Computed values

- cubic IrPtCuAl [#216]: rev-vdW-DF2 (remark: doubtful) electronic density of states near the Fermi level (within about 0.4 eV) 0.403 states/eV per atom
- tetragonal Ti2Ir2NiCuAl2 [#115], Ti_Cu^0 defect, 32-atom cell: DFT-PBEsol electronic density of states near the Fermi level (within about 0.4 eV) 0.721 states/eV per atom, spin polarization near EF -0.69 %, total spin moment ms of the cell 0.675 Bohr magnetons, maximum spin magnetic moment on a single atom 0.283 Bohr magnetons
- orthorhombic ZrIBr2 [#63]: DFT (LDA) electronic density of states near the Fermi level (within about 0.4 eV) 0.690 states/eV per atom
- tetragonal Ni3Au [#139]: DFT-r2SCAN electronic density of states near the Fermi level (within about 0.4 eV) 1.189 states/eV per atom, spin polarization near EF -74.02 %, maximum spin magnetic moment on a single atom 0.682 Bohr magnetons
- rhombohedral HfZrNbN2 [#160]: DFT-PBEsol electronic density of states near the Fermi level (within about 0.4 eV) 0.368 states/eV per atom, G_VRH 132.7 GPa, E_Hill 335.9 GPa, second-order elastic constant C11 427.6 GPa, second-order elastic constant C12 125.5 GPa, second-order elastic constant C13 158.6 GPa
- tetragonal Co9B2Si4 [#121], V_Co^0 defect (4-fold site), 30-atom cell: r2SCAN+rVV10 electronic density of states near the Fermi level (within about 0.4 eV) 0.520 states/eV per atom, spin polarization near EF -24.91 %, total spin moment ms of the cell 11.98 Bohr magnetons, maximum spin magnetic moment on a single atom 1.063 Bohr magnetons
- monoclinic ScHf2Zn9 [#12], Cd_Zn defect (site 2 of 3), 1 in 27: N12 electronic density of states near the Fermi level (within about 0.4 eV) 0.647 states/eV per atom
- tetragonal Ta2NbMo3 [#123], Mo_Nb^0 defect, 24-atom cell: DFT-PBEsol electronic density of states near the Fermi level (within about 0.4 eV) 0.660 states/eV per atom
- orthorhombic MnGe2 [#69]: DFT-HSE06 electronic density of states near the Fermi level (within about 0.4 eV) 0.386 states/eV per atom, spin polarization near EF -10.85 %, maximum spin magnetic moment on a single atom 3.255 Bohr magnetons
- orthorhombic Ta2WVS8 [#25]: rVV10 electronic density of states near the Fermi level (within about 0.4 eV) 0.438 states/eV per atom, maximum spin magnetic moment on a single atom 1.079 Bohr magnetons
- TaSi2 [P3112], Zn substituting for Si, 1 in 18: DFT (LDA) electronic density of states near the Fermi level (within about 0.4 eV) 0.281 states/eV per atom
- rhombohedral LaRuPd2Al4 [#166], Al_La^0 defect, 32-atom cell: r2SCAN+SOC electronic density of states near the Fermi level (within about 0.4 eV) 0.409 states/eV per atom
- SnMoS2Se2 [P1], Sb substituting for S (site 1 of 4), 1 in 12: DFT-HSE06 electronic density of states near the Fermi level (within about 0.4 eV) 0.189 states/eV per atom
- Ir7Rh [Fm-3m], Au substituting for Ir (next to 10 Ir and 2 Rh), 1 in 28: DFT-r2SCAN electronic density of states near the Fermi level (within about 0.4 eV) 0.941 states/eV per atom
- tetragonal Ta6CrRu [#139], Mn_Ru defect, 1 in 4: DFT-r2SCAN electronic density of states near the Fermi level (within about 0.4 eV) 0.761 states/eV per atom
- tetragonal La2Pt4ZnGa3 [#115], V_Pt^0 defect (site 3 of 3), 30-atom cell: DFT-PBEsol electronic density of states near the Fermi level (within about 0.4 eV) 0.615 states/eV per atom
- NbCuAl2 [P4/mmm], neutral Cu vacancy, 32-atom cell: DFT-r2SCAN electronic density of states near the Fermi level (within about 0.4 eV) 0.285 states/eV per atom
- orthorhombic Hf2Ti2NiPd [#31]: TASK electronic density of states near the Fermi level (within about 0.4 eV) 0.774 states/eV per atom
- rhombohedral Rb2LiVCl6 [#166]: DFT-r2SCAN (remark: doubtful) electronic density of states near the Fermi level (within about 0.4 eV) 0.200 states/eV per atom
- CaHfIr [P4/nmm], Nb substituting for Hf, 1 in 8: r2SCAN+SOC electronic density of states near the Fermi level (within about 0.4 eV) 0.840 states/eV per atom
- tetragonal Ti2C [#141]: DFT (LDA) electronic density of states near the Fermi level (within about 0.4 eV) 0.550 states/eV per atom
- tetragonal MnRh2Sb, Fe_Mn defect, 1 in 8: DFT-r2SCAN electronic density of states near the Fermi level (within about 0.4 eV) 0.374 states/eV per atom, spin polarization near EF 7.12 %, total spin moment ms of the cell 35.24 Bohr magnetons, maximum spin magnetic moment on a single atom 4.057 Bohr magnetons
- triclinic Sc3Se [#1], C_i^0 defect, 32-atom cell: SOGGA electronic density of states near the Fermi level (within about 0.4 eV) 1.085 states/eV per atom
- hexagonal Hf2MnCo3 [#194], Mo_Hf defect, 1 in 12: DFT-PBEsol (remark: not the ground state) electronic density of states near the Fermi level (within about 0.4 eV) 1.204 states/eV per atom, spin polarization near EF 1.82 %, total spin moment ms of the cell 2.578 Bohr magnetons, maximum spin magnetic moment on a single atom 0.723 Bohr magnetons
- orthorhombic Y2Au3Zn4Al [#21], Cu_Au defect (8-fold site), 1 in 9: DFT-HSE06 electronic density of states near the Fermi level (within about 0.4 eV) 0.392 states/eV per atom
- tetragonal YPd2Si2 [#139]: DFT-r2SCAN electronic density of states near the Fermi level (within about 0.4 eV) 0.466 states/eV per atom
- tetragonal RhNi3Al4 [#123], Pd_Rh defect, 1 in 4: DFT-PBEsol electronic density of states near the Fermi level (within about 0.4 eV) 0.433 states/eV per atom
- tetragonal Pt2Pd9Cu [#123]: DFT-HSE06 electronic density of states near the Fermi level (within about 0.4 eV) 0.967 states/eV per atom, G_VRH 45.25 GPa, E_Hill 125.6 GPa, second-order elastic constant C11 220.2 GPa, second-order elastic constant C12 171.1 GPa, second-order elastic constant C13 169.1 GPa
- rhombohedral Hf2Nb2TiC5 [#160], W_Ti defect, 1 in 4: optB88-vdW electronic density of states near the Fermi level (within about 0.4 eV) 0.295 states/eV per atom
- Mg4Co [C2/c]: DFT-PBEsol electronic density of states near the Fermi level (within about 0.4 eV) 0.575 states/eV per atom, spin polarization near EF -32.38 %, maximum spin magnetic moment on a single atom 1.016 Bohr magnetons
- tetragonal TiWCo3Al3 [#115]: rVV10 electronic density of states near the Fermi level (within about 0.4 eV) 1.120 states/eV per atom, spin polarization near EF 1.62 %, maximum spin magnetic moment on a single atom 0.485 Bohr magnetons
- tetragonal BaZn3Al4 [#123], Si_Al defect, 1 in 16: r2SCAN+rVV10+SOC electronic density of states near the Fermi level (within about 0.4 eV) 0.306 states/eV per atom